Simulation summary

LiMgF3 (space group R3c)
functional: PBE0
calculated band gap: 10.79 eV

Cl4 Mg1 Mn1 (space group P2/m, No. 10), u: 6.2, double counting: following, kelvin: 600
functional: PBEsol+DMFT at 600 K with U = 6.2 eV
magnetic ions' share of the states at the poorer edge of the gap by DMFT, taken as 0 if there is no gap or a wide band sets it: 50 %

Ag4 Co1 O4 (space group P42/nmc, No. 137)
functional: r2SCAN meta-GGA
remark: the magnetic order is undecided
net moment: 0.54 μB per atom

Y3Fe2B3O12 (space group Ia-3d)
functional: r2SCAN+U
largest atomic moment: 4.00 μB
magnetisation: 0.00 T
lead of parallel spins over the best other order: -9 meV per magnetic atom

C1 Cl1 N2 Sc1 (space group Pmma, No. 51)
functional: r2SCAN meta-GGA
density: 2.35 g/cm³
energy above competing phases: 45 meV/atom
cohesive energy: 5.74 eV/atom

Ca2MgGe2 (space group P4/mbm)
functional: DFT (PBE)
shear modulus: 33 GPa
Young's modulus: 80 GPa

RbFeCl4 (rubidium tetrachloroferrate(III)) (space group Cmcm, No. 63)
functional: r2SCAN+U+rVV10
energy of formation: -1.44 eV per atom

KCd2AlS4 (space group I-42m)
functional: HSE06 hybrid DFT
calculated least direct gap: 2.34 eV